With r2SCAN+U, we obtain for PbCrAsO6 (P312) an electrons per atom (filled shells, Pb 6s) of 1.8, a band centre from the valence band top (filled shells, Pb 6s) of -5.67 eV, an electrons per atom (filled shells, Pb 6p) of 0.8, a band centre from the valence band top (filled shells, Pb 6p) of -4.14 eV, an electrons per atom (filled shells, Cr 3d) of 3.9 and a band centre from the valence band top (filled shells, Cr 3d) of -4.05 eV.

With r2SCAN, we obtain for monoclinic IrAsP (No. 14) an electrons per atom (filled shells, Ir 5d) of 7.8, a band centre from the valence band top (filled shells, Ir 5d) of -3.50 eV, an electrons per atom (filled shells, As 4s) of 1.7, a band centre from the valence band top (filled shells, As 4s) of -11.05 eV, an electrons per atom (filled shells, As 4p) of 3.4 and a band centre from the valence band top (filled shells, As 4p) of -3.62 eV.